First-principles data

(001) perovskite CaTiO3 surface (space group Pnma), 10.7-Å-thick slab by DFT (PBEsol) => specific surface energy 1.05 J/m^2
PtBiSb (space group P213), (001) surface, 9.9 Å film by r2SCAN meta-GGA => theoretical energy gap 0.00 eV
Fe5Co6Si (space group Immm), (001) surface, 17.7 Å film by DFT (PBEsol) => magnetization M 1.86 μB/atom
HfTi2N2 (space group Immm), (100) surface, 4.6 Å film by r²SCAN+D3(BJ)-ATM+SOC (remark: doubtful: it includes the strain energy of another functional's geometry) => specific surface energy 3.21 J/m^2
Cu3Au-type TiIr3, Mo_Ir, on 1 of 24 sublattice sites by r²SCAN+SOC => DOS within ~0.4 eV of EF 0.709 states/eV per atom
Ge3 Rh1 Sr1 (space group I4mm), neutral Va_Ge (4-fold site), supercell size: 25 atoms by BEEF-vdW => DOS within ~0.4 eV of EF 0.438 states/eV per atom
Ga1 Mn2 (space group Fmmm) by HSE06 hybrid DFT => magnetization M 2.59 μB/atom [expt.: Ga1 Mn2 (D022, I4/mmm): saturation moment per atom 0.47 μB]
Ti3Se (space group I-4), (100) surface, 10.1 Å film by SevenNet-l3i5 (machine-learned potential) => specific surface energy 1.34 J/m^2
Sc4RuZnGa2 (space group R-3m) by HSE06 hybrid DFT (remark: doubtful: it includes the strain energy of another functional's geometry) => formation energy per atom -0.67 eV/atom
Nb1 S2 (space group P-6m2), sheet, 4L by vdW-DF-C09 => DOS within ~0.2 eV of EF 0.895 states/eV per atom
Ag1 Cu4 Pt3 (space group Pmm2) by SevenNet-l3i5 (machine-learned potential) => average volume per atom 14.1 Å³ per atom
Nb4 Se4 Ta1 (space group I4/m) by SCAN+rVV10 (remark: doubtful: it includes the strain energy of another functional's geometry) => Nb5Se4–Ta5Se4 mixing energy (I4/m endmembers as reference) -25.76 meV atom⁻¹
Fe3 Ge2 Mn3 (space group P-6m2), neutral B_i, supercell size: 24 atoms by r2SCAN meta-GGA => maximum displacement of a host atom from its unrelaxed position 0.224 Å
CsRbMn2Br6 (space group P-6m2) by SOGGA (remark: not the ground state) => magnetization M 1.00 μB/atom
Cd4 Hg3 S6 Se1 (space group P1), P_S (site 6 of 6), on 1 of 12 sublattice sites by DFT (PBEsol) => substitution energy E_sub 1.73 eV
Mg3 S5 Se2 Zn4 (space group R3m), neutral Mg_i, supercell size: 42 atoms by HSEsol => theoretical largest energy gap near the Fermi level 1.721 eV, theoretical energy gap between occupied and unoccupied states 1.721 eV
C1 N1 Ti1 V1 (space group R3m), O_N (next to 6 Ti), on 1 of 8 sublattice sites by DFT (PBEsol) => substitution energy E_sub -1.61 eV
(11-20) Ag1 Mg4 Pd1 Pt2 surface (space group R-3m), 11.2-Å-thick slab by r2SCAN meta-GGA => theoretical energy gap 0.00 eV
CaMnRuSi2 (space group I-4m2), Al substituting for Si, 1 in 10 by HSE06 hybrid DFT => DOS within ~0.4 eV of EF 0.356 states/eV per atom, spin polarisation of the electronic states near the Fermi level -16.55 %, M_tot per cell 15.4 μB, largest local spin magnetic moment μ_spin 3.766 μB
ordered Ba0.75Sr0.25Mg2 (space group P3m1), La_Ba (next to 3 Ba, 12 Mg and 1 Sr), on 1 of 9 sublattice sites by r2SCAN meta-GGA => DOS within ~0.4 eV of EF 0.772 states/eV per atom
Pd1 S4 Zr2 (space group I4_1/amd), neutral S_i, 28-atom supercell, elemental reference states by HSE06 hybrid DFT (remark: doubtful: it includes the strain energy of another functional's geometry) => E_f 0.95 eV
Fe3O4 (space group Amm2), Ni substituting for Fe (site 1 of 2), 1 in 18 by HSE06 hybrid DFT (remark: doubtful: the cells may be in different spin or electronic states, so their differences needn't come from the stated change) => substitution energy E_sub -0.69 eV
Ca8 Pd6 Sr1 (space group R-3) by PET-OMat-S (machine-learned potential) => elastic constant C44 21.29 GPa, Poisson's ratio νH in the Hill approximation 0.325, longitudinal wave velocity of the polycrystalline aggregate 3.717 km s⁻¹, transverse sound velocity vt of the polycrystalline aggregate 1.893 km s⁻¹, Debye characteristic temperature from elastic data 209.8 K
Ag1 Al1 Co2 (space group P-6m2) by DFT (PBEsol) => bulk elastic modulus 140 GPa